compound & symmetry & functional & calculated band gap [eV] \\
\hline
SrCo2V2O8 & I41cd & r²SCAN+U & 2.82 \\
H$_{4}$TiV & R-3m & PBEsol & 0.00 \\